DFT results

Compound	Symmetry	Case	Functional	Result	experimental value
NbN (niobium nitride)	Fm-3m, #225	-	PW91	formation enthalpy -1.03 eV atom⁻¹	NbN (phase not stated): formation enthalpy -59 kcal/mol (298 K)
HfZr3Se8	C2/m	-1.2% uniaxial strain along [100]	PET-OMat-S (machine-learned potential)	E_strained − E_unstrained 0.671 meV per atom; uniaxial normal stress (compression negative) -0.689 GPa	-
In4Ga2P3Sb3	Cm	+0.8% biaxial strain in the (001) plane	PBEsol	E_strained − E_unstrained 0.948 meV per atom; mean in-plane stress σ_∥ (positive = tensile) 0.717 GPa	-
YHf2Ta	Pmm2	-	PBE	density of electronic states g(E) within roughly 0.2 eV on either side of the Fermi level 0.967 states/eV per atom	-
Ni2AuSn	Fm-3m	-	SevenNet-l3i5 (machine-learned potential)	volume per atom 14.9 A^3/atom	-
Nb2CN	P4/nmm, #129	uniaxial strain ε = +1.5% along [001]	AM05	density of electronic states g(E) within roughly 0.2 eV on either side of the Fermi level 0.431 states/eV per atom	-
L12 TiPt3	Pm-3m	on the lattice of TiAl3	EAM (force field)	speed of sound (longitudinal, polycrystalline) 2.604 km s⁻¹; shear sound speed (polycrystalline) 0.499 km s⁻¹; Debye temperature Θ_D from the average sound velocity 66.06 K	-
ordered Li3SCl0.5I0.5	P4/mmm, #123	-	PBE	theoretical direct band gap 3.719 eV	-